Crystal; Case; Method; min. nonbonded d(F···Ni), F in adsorbate, Ni in surface [Å]
octafluorocyclobutane adsorbed on bare Ni(111); adsorbed without dissociation, 1.20/nm²; r2SCAN+rVV10; 3.00